DD-RSH-CAM run on luzonite Ga0.75Al0.25As, Cr at the Ga position, ordered alloy finished: minimum Cr–As interatomic distance in charge state +1 = 2.47 Å, distance of the Cr atom from the lattice site, charge +1 = 0.03 Å, minimum Cr–As interatomic distance in charge state 0 = 2.48 Å, distance of the Cr atom from the lattice site, charge 0 = 0.14 Å, minimum Cr–As interatomic distance in charge state -1 = 2.52 Å, distance of the Cr atom from the lattice site, charge -1 = 0.00 Å